DFT results

1. Sc₂VO₄(AsO₄) (I4̄m2, no. 119): r²SCAN largest component of the Pockels tensor 2.47 pm/V, largest EO figure of merit n³r 19.7 pm/V, max. EO figure of merit n³r/εr (εr parallel to the field) 0.97 pm/V